DFT results

| formula | symmetry | theory | result |
|---|---|---|---|
| C₁₉H₁₁Cl₂CuN₃OS₂ | P1̄ | r²SCAN+rVV10 | absolute value of the nuclear quadrupole coupling constant of oxygen 8.96 MHz; highest nuclear quadrupole resonance frequency of oxygen 2.62 MHz |
| Sc₂CSb | R3̄m | DFT-r2SCAN | partial DOS of Sc 3d states at EF per eV and Sc atom 0.37; partial DOS of C 2p states at EF per eV and C atom 0.014; partial DOS of Sb 5s states at EF per eV and Sb atom 0.010; partial DOS of Sb 5p states at EF per eV and Sb atom 0.26 |
| ReSr₂LiN₄ | P2₁/m | r²SCAN + spin-orbit coupling | spin splitting of the valence band 0.00 meV; valence-band linear Rashba/Dresselhaus spin-splitting coefficient 0.00 eV Å; conduction-band spin splitting 0.00 meV; linear spin-splitting coefficient of the conduction band 0.00 eV Å |
| alpha-ZnP₂O₆ | C2/c | DFT-r2SCAN | average Bader volume of Zn 8.7 Å3; average Bader volume of P 2.8 Å3; average Bader volume of O 14.5 Å3 |